Formula	Symmetry	Method	Remark	Result
C8H7Cl4N2O2	P21/m, monoclinic	r²SCAN+rVV10	-	visible light transmittance of a 10 nm film 93 %; width of the energy range where the principal components of Re ε differ in sign 0.74 eV; mean imaginary dielectric constant ε₂ due to interband transitions at wavelengths of 800 to 2500 nm 0.00
CaY4Se5	I4/m, tetragonal	DFT (r2SCAN)	-	G-modulus 40.4 GPa; modulus of elasticity in tension 103 GPa; Poisson ratio (ν) 0.28; calculated density 5.44 g/cm3; hydrostatic bulk modulus 77.7 GPa; universal anisotropy index (5G_V/GR + KV/KR − 6) 2.2
ScPSe	Pnma, orthorhombic	DFT (r2SCAN)	-	electronic density of states at the Fermi level N(EF) 0.037 per eV per atom
Pd14CuGe	Amm2, orthorhombic	DFT (r2SCAN)	-	Pd 4d electron count per atom (filled states) 9.3; Pd 4d-band center vs. EF (occupied states) -2.55 eV; Cu 3d electron count per atom (filled states) 9.8; Cu 3d-band center vs. EF (occupied states) -2.10 eV; Ge 4s electron count per atom (filled states) 1.4; Ge 4s-band center vs. EF (occupied states) -9.14 eV
Zr6MoRh	I4/mmm, tetragonal	DFT (r2SCAN)	-	unscreened Drude ħω_p 4.00 eV; lowest principal unscreened plasma frequency 3.08 eV; position of the lowest plasmon resonance 16.45 eV; fraction of incident sunlight absorbed by an opaque specimen 37 %; visible light transmittance of a 10 nm film 17 %; width of the energy range where the principal components of Re ε differ in sign 0.00 eV
Mn3AuN	Pm-3m, cubic	DFT (r2SCAN)	-	minimum manganese–nitrogen bond distance d_min 2.01 Å; minimum manganese–gold bond distance d_min 2.84 Å
Ba4Ta3VO12	Im-3m, cubic	r²SCAN+U	-	Ba 5p electron count per atom (filled states) 5.9; Ba 5p-band center vs. EF (occupied states) -14.16 eV; Ta 5d electron count per atom (filled states) 2.5; Ta 5d-band center vs. EF (occupied states) -6.62 eV; V 3d electron count per atom (filled states) 3.4; V 3d-band center vs. EF (occupied states) -2.27 eV
ThOTe	P4/nmm, tetragonal	DFT (r2SCAN)	-	VB1–VB2 splitting 0.00 eV
BiNiIO6	P-31c, trigonal	DFT (r2SCAN)	-	I 5p electron count per atom (filled states) 1.4; occupied I 5p band centre relative to the VBM -7.29 eV; O 2p electron count per atom (filled states) 4.9; occupied O 2p band centre relative to the VBM -3.68 eV
SrCa8Sb6	R-3, rhombohedral	r²SCAN+rVV10	-	effective hole mass parallel to the ab plane 1.4 mₑ; effective mass of holes in the c direction 0.22 mₑ
Cs2KPaF8	I-4m2, tetragonal	r²SCAN shifted to the HSE06 gap	-	static refractive index n(0) 1.50; high-frequency dielectric constant 2.24; n(589 nm) 1.51; optical birefringence (λ → ∞) 0.001; double refraction for 589 nm light 0.001; Abbe number 64
Ba3Pd4Al2	C2/m, monoclinic	DFT (r2SCAN)	-	bulk modulus B0 45 GPa
Cs5Au2Br	Cmcm, orthorhombic	DFT (r2SCAN)	-	EFG tensor eigenvalue Vzz for Br -1.03 ×10²¹ V/m²; asymmetry parameter of the electric field gradient at Br 0.15; Br NQCC (absolute value) 7.71 MHz; max. NQR freq. (Br) 3.87 MHz
Co5RuAl6	Cmmm	DFT (r2SCAN)	-	Co 3d electron count per atom (filled states) 8.1; Co 3d-band center vs. EF (occupied states) -1.78 eV; Ru 4d electron count per atom (filled states) 7.7; Ru 4d-band center vs. EF (occupied states) -2.68 eV; Al 3p electron count per atom (filled states) 2.2; Al 3p-band center vs. EF (occupied states) -4.22 eV
Sc3Ni2In	P4/mmm, tetragonal	DFT (r2SCAN)	-	average partial charge on scandium by Bader partitioning 1.45 e; average partial charge on nickel by Bader partitioning -1.61 e; average partial charge on indium by Bader partitioning -1.12 e
Pr2Fe2O3Se2	I4/mmm, tetragonal	r²SCAN shifted to the HSE06 gap	4f levels left out	E_onset (direct absorption, α = 1/μm) 3.23 eV; theoretical offset of the absorption onset above the band gap 0.32 eV; E_onset (direct absorption, α = 10/μm) 3.28 eV; α_dir(589 nm) 0.00 per μm; ideal solar cell efficiency η (thickness L = 0.5 μm, direct absorption) 2.4 %